First-principles data

- MgCd5Se4Te2 in P3m1: HSE computed lowest direct band-gap energy E_dir 1.091 eV